{"formula": "V5Ru3", "sg": "Cmmm", "xc": "TPSS", "average DOS within approximately ±0.4 eV of the Fermi level [states/eV per atom]": 0.954}